Calculated properties

At the r2SCAN+SOC level, the (100) surface of YSc2ZrSb2 in I4mm (8.3 Å film) (remark: doubtful: it includes the strain energy of another functional's geometry) shows a surface energy of 1.21 J/m².